AlGa3P2Sb2 [Pm, No. 6] by LDA → energy relative to the composition-weighted average of Al2PSb and Ga2PSb in their Pmc21 forms 3.650 meV per atom